Relaxed structures from a DFT study of one He atom in amorphous Hf2Si2O5N2

They can include metastable forms, forms that only their symmetry keeps from distorting, and reference structures, such as a clean host or a free molecule. Many lattices were held, and may come from another functional. Learned potentials proposed many of the starting structures, and made any amorphous part.

A cell of the film with one added He (1 He, 20 Hf, 20 N, 50 O and 20 Si atoms), relaxed in r2SCAN+rVV10:
111
Lattice="10.8754 -0.0649 -0.2074 -0.0651 11.0764 -0.2528 -0.2066 -0.2568 11.6955" pbc="T T T"
Si 6.713 5.994 -0.092
N 5.204 6.891 -0.148
Si 10.166 3.788 0.022
N 9.944 5.498 0.328
O 8.594 10.677 0.311
N 0.984 3.433 0.543
N 2.911 9.182 0.582
O 8.959 2.96 0.708
O 2.94 5.051 0.721
Hf 6.993 2.765 0.817
Hf 1.309 1.267 0.933
N 0.721 7.739 0.923
Hf 4.909 8.623 1.062
O 6.578 0.8 1.161
Si 10.794 6.407 1.468
O 6.981 8.692 1.539
Hf 4.756 5.281 1.58
Si 1.612 8.985 1.643
Si 1.846 4.331 1.738
N 7.085 5.963 1.671
O 0.764 10.402 1.721
O 3.067 1.522 1.765
O 5.127 3.164 1.81
Hf 7.323 10.591 2.213
O 0.901 5.417 2.446
O 4.179 7.254 2.433
O 5.196 10.177 2.423
O 0.252 1.719 2.575
Si 3.955 2.441 2.714
O 9.948 7.025 2.682
Hf 8.155 7.596 2.853
O 9 9.599 2.908
O 7.522 3.455 2.966
N 2.9 3.847 3.041
Si 7 5.03 3.132
O 2.126 8.694 3.166
Hf 10.479 0.093 3.258
O 8.616 1.158 3.463
O 5.444 5.098 3.498
Si 3.331 7.742 3.806
O 4.498 1.546 3.929
Si 8.349 2.621 4.135
O 7.972 5.765 4.161
O 6.833 10.458 4.309
Hf 4.803 10.756 4.327
O 9.66 3.464 4.538
Si 2.668 4.675 4.544
N 2.602 6.407 4.565
O 7.777 8.003 4.845
N 4.245 8.739 4.85
He 2.783 0.042 5.191
O 0.51 0.179 5.18
O 1.256 4.332 5.29
O 7.32 2.513 5.408
Si 7.595 9.5 5.41
O 3.72 4.099 5.644
Si 10.599 4.269 5.635
N 10.358 5.928 6.035
N 8.963 10.11 6.099
Hf 8.298 6.317 6.225
O 5.914 6.23 6.291
Hf 1.49 6.787 6.296
O 5.043 0.513 6.438
Hf 4.978 7.964 6.643
O 6.55 9.407 6.672
Hf 0.048 10.484 6.651
Si 7.3 3.088 6.944
O 10.569 3.315 6.94
O 8.022 4.514 6.946
N 1.225 8.717 6.909
Hf 4.586 4.947 7.134
N 3.341 6.728 7.399
O 3.929 9.682 7.648
O 5.853 3.311 7.694
O 8.092 1.978 7.832
Si 4.78 0.095 7.941
O 8.036 7.362 7.905
Hf 8.066 -0.031 7.957
Si 2.319 9.342 8.049
O 10.139 0.476 8.121
O 1.815 -0.147 8.305
Hf 10.295 2.44 8.619
O 5.567 7.3 8.749
O 6.122 -0.061 8.833
O 3.898 1.194 8.797
N 3.95 4.66 9.168
N 1.405 2.427 9.298
Si 7.147 7.448 9.275
Si 2.321 1.029 9.462
O 10.16 6.555 9.581
Hf 3.765 6.678 9.634
N 2.491 8.661 9.602
Hf 5.138 3.049 9.844
O 8.448 -0.17 9.866
N 9.631 3.815 10.011
O 7.12 8.815 10.099
O 1.907 6.044 10.235
N 7.62 6.143 10.35
Hf 2.206 3.975 10.437
Si 9.241 5.488 10.373
O 10.416 9.305 10.385
Hf 0.685 7.716 10.592
O 6.47 1.683 10.655
Hf 6.565 10.685 10.686
Si 9.494 10.555 10.786
N 2.332 0.189 10.914
O 3.58 2.669 10.917
Si 3.022 9.803 10.87
O 4.704 9.764 11.005
O 10.423 0.834 11.096
N 5.929 4.135 11.47

A cell of the film with one added He (1 He, 20 Hf, 20 N, 50 O and 20 Si atoms), relaxed in r2SCAN+rVV10:
111
Lattice="10.6183 -0.4815 -0.1056 -0.5127 11.6139 -0.2839 -0.089 -0.2561 11.6091" pbc="T T T"
Si 7.16 9.555 -0.243
O 2.121 4.402 -0.098
O 1.251 11.397 -0.071
Hf 5.97 0.959 0.081
Hf 1.267 7.53 0.087
N 10.369 2.759 0.355
O 7.469 2.232 0.502
N 6.138 10.682 0.536
O 3.773 11.352 0.659
He 8.327 6.522 0.761
Si 2.914 0.669 0.916
O 4.453 3.905 0.879
Si 0.84 4.421 0.926
O 8.393 9.287 0.894
Si 5.534 5.125 0.963
O 0.516 9.14 1.109
O 0.359 5.964 1.215
O 4.288 8.808 1.387
Si 4.781 10.321 1.49
O 6.765 4.499 1.805
Si 7.126 2.926 1.931
O 5.005 6.338 1.873
O 9.136 0.16 2.005
O 2.458 7.108 2.045
Si 8.39 10.263 2.239
Hf 9.914 1.927 2.257
O 5.826 1.976 2.265
Si 4.028 7.545 2.381
N 2.694 1.214 2.492
N 1.333 4.065 2.499
Si 0.361 9.214 2.721
O 9.889 9.952 2.897
O 8.341 2.836 3.003
O 4.678 10.915 3.022
Si 2.085 2.716 3.214
O -0.354 7.78 3.205
O 7.206 9.933 3.243
Hf 1.083 6.008 3.398
N 1.71 9.86 3.478
Hf 4.609 1.389 3.728
N 0.629 1.981 3.858
N 3.568 3.166 3.981
N 4.441 7.884 3.984
O 7.776 6.666 4.192
Hf 1.455 0.128 4.266
Si 9.351 6.814 4.498
Hf 6.095 10.866 4.697
N 10.159 5.333 4.828
O 1.738 7.439 4.751
Hf 5.895 6.722 4.87
O 5.998 1.096 5.026
Hf 2.863 9.088 4.977
O 2.043 4.979 5.064
O 3.085 0.699 5.337
Si 3.43 4.119 5.359
O -0.215 11.274 5.541
O 9.705 7.988 5.556
O 8.341 -0.101 5.68
N 4.684 5.222 5.795
N 4.614 10.058 6
Hf 9.76 3.659 6.191
Si 9.76 0.172 6.351
O 10.144 1.723 6.397
Hf 1.411 6.444 6.506
O 3.035 3.073 6.581
N 6.15 7.643 6.641
O 1.73 9.705 6.64
Si 3.195 1.471 6.831
N 3.413 7.607 6.934
Si 4.815 8.631 6.883
Hf -0.244 9.646 7.117
O 8.121 3.695 7.199
Si 4.263 6.063 7.242
O 4.627 1.17 7.474
O 9.269 10.968 7.504
N 0.22 5.094 7.686
O 2.796 5.419 7.713
O 2.014 0.986 7.809
O 6.759 10.304 7.797
O 0.76 7.798 7.92
O 8.827 7.858 8.144
Hf 5.315 -0.399 8.412
O 5.231 5.867 8.549
O 4.693 9.058 8.513
Hf 6.994 8.467 8.673
Hf 2.466 8.966 8.681
Si 8 3.517 8.85
Hf 9.906 6.252 8.945
O 0.552 10.121 9.123
O 3.009 10.9 9.085
O 6.4 3.506 9.175
Hf 1.752 4.444 9.159
Hf 8.433 -0.027 9.296
N 8.835 2.131 9.392
O 8.559 4.936 9.456
Si 5.297 4.604 9.61
Hf 1.801 0.575 9.735
O 0.991 2.639 9.651
N 3.766 3.895 9.759
N 6.429 0.438 9.863
N 8.079 9.812 10.086
O 0.862 5.905 10.161
N 10.356 0.122 10.405
Si 10.17 1.823 10.392
O 2.447 8.092 10.425
O -0.438 8.027 10.616
O 6.411 8.037 10.589
Hf 10.069 9.616 10.824
O 5.774 5.256 11.047
N 3.244 1.523 11.275
Si 3.395 3.216 11.26

A cell of the film with one added He (1 He, 20 Hf, 20 N, 50 O and 20 Si atoms), relaxed in r2SCAN+rVV10:
111
Lattice="10.6183 -0.4815 -0.1056 -0.5127 11.6139 -0.2839 -0.089 -0.2561 11.6091" pbc="T T T"
Si 7.157 9.55 -0.242
O 2.125 4.401 -0.095
O 1.246 11.405 -0.067
Hf 5.958 0.956 0.07
Hf 1.268 7.532 0.092
N 10.373 2.759 0.348
O 7.457 2.231 0.473
N 6.135 10.681 0.531
O 3.767 11.343 0.657
Si 2.916 0.67 0.917
O 4.461 3.909 0.881
Si 0.842 4.422 0.926
O 8.383 9.265 0.897
Si 5.542 5.13 0.963
O 0.517 9.143 1.114
O 0.357 5.964 1.218
O 4.294 8.803 1.389
Si 4.781 10.319 1.488
O 6.786 4.501 1.786
Si 7.137 2.924 1.905
O 5.014 6.332 1.891
O 9.155 0.142 1.976
O 2.461 7.103 2.048
Hf 9.931 1.909 2.242
Si 8.391 10.254 2.232
O 5.836 1.983 2.263
Si 4.03 7.542 2.386
N 2.701 1.217 2.492
N 1.332 4.062 2.499
Si 0.359 9.212 2.725
O 9.883 9.944 2.903
O 8.359 2.822 2.965
O 4.676 10.918 3.019
Si 2.089 2.716 3.217
O -0.352 7.776 3.208
O 7.202 9.942 3.236
Hf 1.079 6.005 3.402
N 1.709 9.858 3.481
Hf 4.615 1.394 3.721
N 0.634 1.976 3.858
N 3.57 3.17 3.986
N 4.441 7.888 3.988
O 7.774 6.674 4.195
Hf 1.459 0.127 4.271
Si 9.348 6.816 4.502
Hf 6.093 10.866 4.695
He 6.832 3.833 4.775
N 10.153 5.333 4.834
O 1.742 7.433 4.752
Hf 5.89 6.723 4.872
O 5.997 1.094 5.026
Hf 2.861 9.087 4.98
O 2.029 4.971 5.07
O 3.088 0.702 5.337
Si 3.423 4.122 5.364
O -0.215 11.274 5.542
O 9.708 7.989 5.559
O 8.339 -0.102 5.678
N 4.668 5.233 5.798
N 4.612 10.059 6.001
Hf 9.764 3.663 6.201
Si 9.758 0.172 6.351
O 10.14 1.723 6.397
Hf 1.409 6.448 6.511
O 3.031 3.076 6.586
N 6.147 7.644 6.643
O 1.728 9.707 6.641
Si 3.195 1.473 6.831
N 3.408 7.613 6.94
Si 4.812 8.634 6.884
Hf -0.244 9.648 7.12
O 8.125 3.703 7.207
Si 4.258 6.069 7.246
O 4.627 1.175 7.474
O 9.267 10.967 7.503
N 0.222 5.097 7.695
O 2.793 5.425 7.721
O 2.014 0.983 7.807
O 6.76 10.303 7.795
O 0.759 7.801 7.925
O 8.827 7.856 8.146
Hf 5.315 -0.398 8.406
O 5.231 5.871 8.549
O 4.693 9.061 8.514
Hf 6.993 8.468 8.672
Hf 2.465 8.968 8.685
Si 8.002 3.52 8.857
Hf 9.906 6.254 8.952
O 0.553 10.123 9.125
O 3.01 10.902 9.086
O 6.402 3.512 9.181
Hf 1.755 4.448 9.167
Hf 8.432 -0.027 9.296
N 8.836 2.131 9.39
O 8.562 4.936 9.467
O 0.996 2.639 9.649
Si 5.298 4.611 9.613
Hf 1.803 0.576 9.733
N 3.769 3.898 9.762
N 6.428 0.437 9.855
N 8.078 9.813 10.09
O 0.863 5.907 10.168
N 10.358 0.123 10.398
Si 10.173 1.823 10.386
O 2.447 8.096 10.43
O -0.437 8.031 10.62
O 6.408 8.036 10.584
Hf 10.068 9.619 10.826
O 5.769 5.271 11.048
N 3.257 1.523 11.277
Si 3.402 3.218 11.264

A cell of the film with one added He (1 He, 20 Hf, 20 N, 50 O and 20 Si atoms), relaxed in r2SCAN+rVV10:
111
Lattice="10.6183 -0.4815 -0.1056 -0.5127 11.6139 -0.2839 -0.089 -0.2561 11.6091" pbc="T T T"
Si 7.161 9.551 -0.248
O 2.126 4.401 -0.096
O 1.252 11.399 -0.074
Hf 5.969 0.959 0.076
Hf 1.272 7.531 0.091
N 10.375 2.755 0.356
O 7.472 2.226 0.5
N 6.138 10.679 0.529
O 3.772 11.347 0.652
Si 2.917 0.669 0.912
O 4.46 3.912 0.881
Si 0.843 4.42 0.927
O 8.393 9.276 0.889
Si 5.538 5.135 0.965
O 0.516 9.142 1.111
O 0.357 5.963 1.213
O 4.29 8.801 1.375
Si 4.781 10.315 1.48
O 6.783 4.505 1.786
Si 7.129 2.929 1.924
O 5.012 6.333 1.899
O 9.137 0.151 1.998
O 2.459 7.106 2.046
Si 8.387 10.254 2.232
Hf 9.91 1.92 2.253
O 5.823 1.987 2.261
Si 4.027 7.548 2.382
N 2.694 1.213 2.488
N 1.335 4.067 2.5
Si 0.358 9.211 2.721
O 9.883 9.946 2.897
O 8.34 2.834 2.998
O 4.673 10.91 3.011
Si 2.084 2.715 3.211
O -0.354 7.777 3.206
O 7.199 9.92 3.229
Hf 1.078 6.006 3.402
N 1.706 9.859 3.478
Hf 4.607 1.386 3.719
N 0.627 1.979 3.852
N 3.566 3.164 3.98
N 4.441 7.905 3.98
O 7.773 6.67 4.19
Hf 1.45 0.127 4.262
Si 9.347 6.818 4.5
O 1.748 7.431 4.75
Hf 6.088 10.849 4.687
N 10.154 5.339 4.835
Hf 5.887 6.73 4.857
O 5.996 1.076 5.013
Hf 2.859 9.093 4.978
O 2.02 4.963 5.07
O 3.08 0.697 5.332
Si 3.421 4.121 5.355
O -0.217 11.277 5.538
O 9.699 7.998 5.553
O 8.335 -0.12 5.671
N 4.662 5.245 5.773
N 4.61 10.057 6.002
Hf 9.772 3.669 6.201
Si 9.749 0.168 6.344
O 10.121 1.722 6.388
Hf 1.423 6.447 6.511
O 3.046 3.071 6.58
He 5.904 3.063 6.57
N 6.139 7.638 6.639
O 1.726 9.71 6.638
Si 3.185 1.466 6.827
N 3.406 7.612 6.94
Si 4.809 8.632 6.884
Hf -0.245 9.649 7.115
O 8.153 3.734 7.231
Si 4.27 6.071 7.235
O 4.608 1.148 7.477
O 9.263 10.967 7.499
N 0.238 5.095 7.695
O 2.809 5.419 7.715
O 2 0.987 7.803
O 6.759 10.299 7.798
O 0.759 7.802 7.917
O 8.826 7.848 8.144
Hf 5.316 -0.406 8.414
O 5.244 5.861 8.537
O 4.692 9.057 8.515
Hf 6.994 8.463 8.67
Hf 2.463 8.967 8.684
Si 8.018 3.527 8.878
Hf 9.914 6.252 8.951
O 0.551 10.122 9.121
O 3.007 10.9 9.087
O 6.418 3.518 9.2
Hf 1.763 4.446 9.162
Hf 8.435 -0.028 9.295
N 8.841 2.129 9.398
O 8.584 4.934 9.501
Si 5.303 4.612 9.615
Hf 1.803 0.575 9.731
O 0.999 2.639 9.655
N 3.776 3.896 9.761
N 6.431 0.441 9.858
N 8.082 9.81 10.083
O 0.879 5.912 10.162
N 10.36 0.119 10.401
Si 10.178 1.82 10.393
O 2.45 8.101 10.43
O -0.432 8.029 10.616
O 6.411 8.035 10.583
Hf 10.07 9.616 10.824
O 5.762 5.282 11.05
N 3.256 1.524 11.275
Si 3.403 3.218 11.262

A cell of the film with one added He (1 He, 20 Hf, 20 N, 50 O and 20 Si atoms), relaxed in r2SCAN+rVV10:
111
Lattice="10.6183 -0.4815 -0.1056 -0.5127 11.6139 -0.2839 -0.089 -0.2561 11.6091" pbc="T T T"
Si 7.152 9.558 -0.269
O 2.113 4.403 -0.121
O 1.241 11.399 -0.094
Hf 5.96 0.961 0.056
Hf 1.259 7.532 0.064
N 10.361 2.76 0.332
O 7.461 2.232 0.476
N 6.13 10.684 0.51
O 3.764 11.35 0.633
He 8.324 6.574 0.837
Si 2.907 0.669 0.892
O 4.446 3.905 0.855
Si 0.833 4.422 0.903
Si 5.526 5.126 0.94
O 8.39 9.293 0.865
O 0.508 9.142 1.088
O 0.351 5.965 1.192
O 4.283 8.807 1.362
Si 4.774 10.321 1.464
O 6.761 4.499 1.777
Si 7.12 2.926 1.905
O 4.998 6.336 1.855
O 9.129 0.162 1.984
O 2.451 7.109 2.023
Hf 9.907 1.928 2.235
O 5.819 1.978 2.241
Si 8.383 10.263 2.214
Si 4.021 7.545 2.359
N 2.688 1.215 2.468
N 1.326 4.066 2.475
Si 0.353 9.215 2.699
O 9.879 9.951 2.876
O 8.334 2.838 2.978
O 4.67 10.915 2.996
Si 2.08 2.717 3.19
O -0.361 7.78 3.182
O 7.195 9.928 3.212
Hf 1.077 6.01 3.375
N 1.702 9.861 3.455
Hf 4.604 1.39 3.705
N 0.624 1.982 3.835
N 3.563 3.168 3.956
N 4.434 7.886 3.962
Hf 1.449 0.13 4.242
O 7.769 6.665 4.169
Si 9.344 6.816 4.476
O 1.73 7.44 4.728
Hf 6.087 10.861 4.67
N 10.152 5.334 4.809
Hf 5.888 6.723 4.847
O 5.993 1.092 5.001
O 2.037 4.982 5.039
Hf 2.855 9.089 4.954
O 3.079 0.701 5.313
Si 3.424 4.121 5.334
O 9.698 7.99 5.533
O -0.219 11.277 5.519
O 8.336 -0.109 5.648
N 4.677 5.223 5.773
N 4.605 10.058 5.976
Hf 9.748 3.662 6.171
Si 9.751 0.171 6.325
O 10.127 1.724 6.371
Hf 1.401 6.444 6.482
O 3.029 3.075 6.556
N 6.145 7.647 6.617
O 1.723 9.706 6.618
Si 3.188 1.473 6.807
N 3.406 7.607 6.912
Si 4.807 8.632 6.859
Hf -0.251 9.648 7.094
O 8.11 3.701 7.178
Si 4.253 6.062 7.22
O 4.62 1.173 7.449
O 9.259 10.97 7.478
N 0.211 5.094 7.665
O 2.786 5.419 7.69
O 2.007 0.989 7.784
O 6.751 10.308 7.771
O 0.753 7.799 7.897
O 8.821 7.86 8.12
Hf 5.308 -0.397 8.386
O 5.222 5.868 8.525
O 4.686 9.06 8.489
Hf 6.987 8.471 8.648
Hf 2.458 8.967 8.657
Si 7.991 3.52 8.83
Hf 9.898 6.255 8.923
Hf 1.744 4.446 9.138
O 0.544 10.123 9.098
O 3.001 10.902 9.06
O 6.391 3.508 9.156
Hf 8.425 -0.023 9.271
N 8.828 2.135 9.368
O 8.551 4.939 9.435
O 0.984 2.641 9.628
Si 5.288 4.607 9.588
Hf 1.793 0.576 9.71
N 3.758 3.896 9.736
N 6.421 0.441 9.838
O 0.854 5.907 10.139
N 8.071 9.815 10.06
N 10.348 0.124 10.38
Si 10.163 1.825 10.369
O 2.438 8.095 10.402
O -0.447 8.03 10.594
O 6.406 8.038 10.563
Hf 10.06 9.618 10.802
O 5.763 5.262 11.024
Si 3.388 3.216 11.236
N 3.238 1.524 11.251

A cell of the film with one added He (1 He, 20 Hf, 20 N, 50 O and 20 Si atoms), relaxed in r2SCAN+rVV10:
111
Lattice="10.6183 -0.4815 -0.1056 -0.5127 11.6139 -0.2839 -0.089 -0.2561 11.6091" pbc="T T T"
Si 7.145 9.599 -0.221
O 2.123 4.393 -0.101
O 1.256 11.381 -0.064
Hf 5.955 0.979 0.087
Hf 1.286 7.534 0.092
N 10.368 2.752 0.357
O 7.458 2.252 0.493
N 6.151 10.734 0.578
O 3.773 11.353 0.674
Si 2.91 0.66 0.926
O 4.46 3.895 0.865
Si 0.84 4.417 0.921
O 8.376 9.291 0.91
Si 5.523 5.133 0.95
O 0.513 9.139 1.114
O 0.363 5.963 1.202
O 4.312 8.819 1.397
Si 4.79 10.337 1.509
O 6.772 4.521 1.779
Si 7.128 2.947 1.923
O 4.989 6.334 1.869
O 9.142 0.168 2.022
O 2.46 7.123 2.04
Hf 9.916 1.935 2.267
O 5.831 1.998 2.275
Si 8.387 10.27 2.252
Si 4.032 7.553 2.383
N 2.685 1.211 2.499
N 1.327 4.062 2.496
Si 0.36 9.216 2.726
O 9.886 9.951 2.904
O 8.342 2.859 2.994
O 4.673 10.923 3.042
Si 2.081 2.716 3.216
O -0.355 7.779 3.206
O 7.207 9.947 3.264
Hf 1.083 6.01 3.391
N 1.709 9.864 3.483
Hf 4.612 1.395 3.729
N 0.628 1.989 3.874
N 3.566 3.168 3.973
N 4.444 7.886 3.986
O 7.777 6.664 4.193
Hf 1.454 0.131 4.274
Si 9.352 6.811 4.498
O 1.742 7.439 4.739
Hf 6.095 10.88 4.714
N 10.162 5.33 4.824
Hf 5.898 6.728 4.876
O 5.996 1.11 5.034
Hf 2.865 9.091 4.98
O 2.042 4.98 5.052
O 3.088 0.698 5.341
Si 3.428 4.12 5.349
O -0.219 11.271 5.547
O 9.71 7.976 5.565
O 8.338 -0.087 5.704
N 4.681 5.222 5.78
N 4.617 10.056 6.006
Hf 9.761 3.654 6.19
Si 9.763 0.172 6.367
O 10.151 1.722 6.414
Hf 1.401 6.445 6.492
O 3.039 3.073 6.573
O 1.728 9.703 6.642
N 6.158 7.641 6.653
Si 3.198 1.472 6.833
N 3.413 7.604 6.929
Si 4.818 8.625 6.885
Hf -0.246 9.638 7.127
O 8.139 3.698 7.225
Si 4.241 6.052 7.225
O 4.63 1.174 7.48
O 9.275 10.961 7.516
N 0.227 5.088 7.675
O 2.778 5.406 7.687
O 2.019 0.989 7.813
O 6.762 10.312 7.8
O 0.77 7.793 7.922
O 8.837 7.859 8.166
Hf 5.315 -0.397 8.416
O 5.176 5.828 8.536
O 4.693 9.059 8.511
Hf 6.993 8.499 8.695
Hf 2.472 8.964 8.683
Si 8.041 3.491 8.876
Hf 9.94 6.243 8.951
Hf 1.753 4.429 9.142
O 0.557 10.112 9.128
O 3.009 10.9 9.084
O 6.44 3.537 9.203
Hf 8.436 -0.035 9.307
N 8.839 2.084 9.396
He 7.175 6.414 9.37
O 8.713 4.833 9.518
Si 5.275 4.582 9.602
Hf 1.803 0.565 9.737
O 0.988 2.63 9.655
N 3.761 3.847 9.743
N 6.426 0.427 9.875
O 0.926 5.924 10.141
N 8.087 9.808 10.104
N 10.367 0.105 10.42
Si 10.177 1.803 10.402
O 2.457 8.123 10.44
O -0.432 8.011 10.627
O 6.325 8.135 10.61
Hf -0.541 10.085 10.939
O 5.733 5.276 11.03
N 3.244 1.509 11.284
Si 3.389 3.199 11.258
